First-principles data

formula & space group & case & method & result \\
\hline
LiZn$_5$Ti$_{12}$O$_{30}$ & Amm2, No. 38 & (031) surface & r2SCAN meta-GGA & surface energy 0.9 J/m2 \\
Zr2GeSiSe2 & P21/m & - & r2SCAN meta-GGA & energy of formation -1.2 eV/atom \\
Sc$_2$NiGe$_6$ & C2/m, No. 12 & - & BEEF-vdW & volume 18 Å³/atom \\
AgBe2AlS4 & I-4 & - & r2SCAN meta-GGA & shear modulus 40 GPa; Young's modulus 104 GPa \\